[DFT-r2SCAN] HfSi2 [#15], substitutional Al on the Hf site (AlHf), on 1 of 10 sublattice sites: lattice parameter a = 3.656 Å, b = 14.69 Å, c-axis length = 3.625 Å, average of the 10 shortest interatomic distances from the doping site = 2.768 Å, ΔV_atom/V_atom = 0.253 %
[MACE-MPA-0 (machine-learned potential)] La2Au3Ga5 [#115], neutral Ga-site vacancy (VGa) (site 2 of 4), relative to the pure elements, supercell of 30 atoms: energy of formation = 0.68 eV
[HSEsol] Au2InSn [Pmmn]: N(E) within ~0.2 eV of EF = 0.288 states/eV per atom
[DFT-PBEsol] Au3Al2 [#166], neutral Au-site vacancy (VAu) (12-fold site), 35-atom simulation cell, Au-rich chemical potentials: energy of formation = 0.93 eV
[DFT-PBEsol] BaSn5Te6 [C2/m]: calculated largest Eg near the Fermi energy = 0.377 eV, calculated E_gap (HOMO-LUMO) = 0.377 eV
[HSE03] Mg2CdZn2Te5(100) [#119], t_film = 8.9 Å: IP = 5.82 eV
[DFT-r2SCAN] 2H-AgNiO2 [P63/mmc], neutral O vacancy, 32-atom cell: net magnetic moment of the simulation cell (spin only) = 8 Bohr magnetons
[MGGAC] Sc3SnO(100) [#127], t_film = 9.2 Å: vacuum work function = 2.72 eV
[rVV10] Pb2CdSSe2(100) [#44], t_film = 10.3 Å (remark: doubtful: it includes the strain energy of another functional's geometry): surface energy σ = 0.68 J/m²
[SevenNet-0 (machine-learned potential)] RbLiCl2 [#129], neutral Rb-site vacancy (VRb), relative to the pure elements, supercell of 32 atoms: energy of formation = 3.39 eV
[SevenNet-l3i5 (machine-learned potential)] Hg2Zn2STe3 [#8]: volume per atom = 30.6 Å³ per atom
[DFT-HSE06] Sr3RhIn3Sn2 [#157], neutral Sn-site vacancy (VSn), relative to the pure elements, supercell of 27 atoms (remark: doubtful: it includes the strain energy of another functional's geometry): energy of formation = 0.89 eV
[PET-OMat-S (machine-learned potential)] Mn2Ag2AlS6 [C2/m], (010) surface, 10.1 Å film: surface energy σ = 0.42 J/m²
[DFT-HSE06] Y6In2C [Fm-3m], N substituting for C, 1 in 4: energy of substitution = -1.74 eV
[DD-RSH-CAM] Al4P2AsSb [#82], substitutional Se on the P site (SeP) (site 1 of 2), on 1 of 8 sublattice sites (remark: doubtful): net magnetic moment of the simulation cell (spin only) = 0.000 Bohr magnetons, maximum site-projected spin moment = 0.000 Bohr magnetons
[DFT-HSE06] VGa3 [#139]: N(E) within ~0.4 eV of EF = 0.152 states/eV per atom
[HSE03] D022 NbAl3 [#139]: N(E) within ~0.4 eV of EF = 0.132 states/eV per atom
[SevenNet-l3i5 (machine-learned potential)] Ba2PdSe [R-3m]: E_f = -1.23 eV/atom
[DFT-PBEsol] ScTaCo2Bi2 [Pmn21], (100) surface, 4.3 Å film: surface energy σ = 1.51 J/m²
[r2SCAN+rVV10] LiSb3O4Cl2(110) [#38], t_film = 7.5 Å: conduction band minimum below the vacuum level = 3.16 eV
[MACE-MPA-0 (machine-learned potential)] Ba3Sr5S8 [#38]: isotropic aggregate VS = 2.474 km/s, θD^el = 263.6 K
[DFT-PBEsol] Ti8Nb(001) [#139], t_film = 8.0 Å: calculated band-gap energy = 0.00 eV
[DFT (LDA)] beta-As2Te3 [#166], freestanding sheet, 1 ML: IP = 5.01 eV
[DFT-r2SCAN] Nb5S2 [I4/mmm], (110) surface, 11.8 Å film: N(E) within ~0.2 eV of EF = 0.739 states/eV per atom